Calculated properties

Within DFT (PBEsol), Pb2AlTaO6 (Fm-3m) (remark: without LO-TO splitting) is found to have an ω_max(Γ) of 826 cm^-1.
Within N12-SX, TiSi2-type RuAl2 (-3% equibiaxial strain in (001)) is found to have a mean atomic volume of 13 Å³ per atom.
Within optB88-vdW+U, MgVI4 (R-3m) ([11-20] axis strained by +3.6%, remaining dimensions unchanged) is found to have a calculated energy gap of 2.9 eV.
BaMg2In2 (I4/mmm) (on the lattice of BaMg2Au2) was studied in HSE12s, where its lowest q = 0 optical phonon frequency ν_opt (minus sign if imaginary) equals 88.46 cm^-1.
MnIrCoGe (F-43m) (12 GPa) was studied in PBEsol+DMFT, where its largest long-lived d-shell local moment in the paramagnetic state equals 3.496 μB and its highest instantaneous on-site magnetic moment of the d electrons equals 3.661 μB.
Within r2SCAN meta-GGA, Zr3MnO (Pm-3m) (-3% axial strain in the [110] direction) (remark: without LO-TO splitting) is found to have an ω_max(Γ) of 546 cm^-1.
C38-type manganese aluminum germanide ([001] axis strained by +2%, remaining dimensions unchanged) was studied in SevenNet-0 (machine-learned potential) (remark: without LO-TO splitting), where its ω_max(Γ) equals 286 cm^-1.
Within HSE06 hybrid DFT, CdZn2STe2 (I-4m2) (+1.5% axial strain in the [001] direction) is found to have a lowest q = 0 optical phonon frequency ν_opt (minus sign if imaginary) of 41.59 cm^-1.